When the C-Si pair (CO–SiHf) in m-hafnia (charge +1, spin 1/2, on the O site with 4 Hf at a mean 2.20 Å, about C1 symmetry, nucleus: O with 1 C at 1.44 Å and 3 Hf at 2.12 to 2.37 Å, 1.44 Å from the atom with the most spin) is calculated with r2SCAN on HSE06 geometries (remark: this charge is never the stable one; in a test radical the isotropic part was over 25% off the all-electron value), the ¹⁷O Fermi contact term is -25.9 MHz and the ¹⁷O dipolar hyperfine coupling T (A∥ = a_iso + 2T) is -18.3 MHz. When the vacancy-H pair (v(Si)–H(i)) in α-quartz silica (P3221) (charge -2, spin 1/2, about C1 symmetry, nucleus: O with 1 H at 1.40 Å and 1 Si at 1.55 Å, 2.77 Å from the atom with the most spin) is calculated with PBEsol on HSE06 geometries, the ¹⁷O Fermi contact term is -6.11 MHz, the ¹⁷O dipolar hyperfine coupling T (A∥ = a_iso + 2T) is -7.66 MHz, the ¹⁷O quadrupolar coupling constant CQ is -2.43 MHz and the spin-up minus spin-down electron count in the atom's Voronoi cell is 0.048 electrons. We ran HSE06 on Si on Al's site next to a vacancy of O in alpha-Al2O3 (R-3c) (charge 0, spin 1/2, about C1 symmetry, nucleus: O with 1 Si at 1.81 Å and 3 Al at 1.88 to 1.98 Å, 1.81 Å from the atom with the most spin) (remark: this charge is never the stable one) and found that its ¹⁷O Fermi contact term is -54.9 MHz, its ¹⁷O dipolar hyperfine coupling T (A∥ = a_iso + 2T) is -5.64 MHz, its ¹⁷O quadrupolar coupling constant CQ is -2.75 MHz, its asymmetry of the EFG tensor is 0.87, its spin-up minus spin-down electron count in the atom's Voronoi cell is 0.035 electrons and its atomic s spin population ρs (PAW sphere) is 0.006 electrons.